{"formula": "hexagonal K2Pt", "sg": "P6_3/mmc", "xc": "r²SCAN+rVV10", "mass density [g/cc]": 5.28, "energy above the lowest-energy combination of other phases [meV/atom]": 173, "cohesive energy Ec [eV per atom]": 2.62}
{"formula": "hexagonal RbMnVO4", "sg": "P6_3", "xc": "r²SCAN+U", "V/N [Å³/atom]": 18.0}
{"formula": "NiTeO4", "sg": "P2/c", "xc": "r2SCAN meta-GGA", "V/N [Å³/atom]": 10.8}
{"formula": "Hg2SiO4", "sg": "P42/n", "xc": "the Bethe-Salpeter equation (on r²SCAN's bands)", "Bethe-Salpeter binding energy Eb of the first singlet exciton [eV]": 1.395, "energy of the first bright exciton relative to the lowest singlet exciton [meV]": 892, "E(S1) − E(T1) [meV]": 401.5}
{"formula": "monoclinic ordered Ac2Te2.5S0.5", "sg": "P2_1/m", "xc": "r²SCAN+rVV10", "energy above the lowest-energy combination of other phases [meV/atom]": 39, "cohesive energy Ec [eV per atom]": 5.09}
{"formula": "CsRbVO3", "sg": "Amm2", "xc": "r²SCAN+U", "remark": "the magnetic order is undecided", "largest atom-resolved magnetic moment [μ_B]": 0.75, "μ0M [T]": 0.11, "energy gain of the FM state over the most stable alternative spin configuration [meV per magnetic atom]": 0.0}
{"formula": "CaCrF4", "sg": "P4/mcc", "xc": "r²SCAN+U", "magnetic moment per atom [μB per atom]": 0.00}
{"formula": "Cu4In", "sg": "I4/m", "xc": "r2SCAN meta-GGA", "calculated energy band gap [eV]": 0.00}